Formula  Symmetry  Method  Energy of mixing from Mg5ZnO6 and ZnCd5O6 in the P31m structure [meV/atom]
MgZnCd<sub>4</sub>O<sub>6</sub>  Cm, no. 8  GGA-PBEsol  -5.720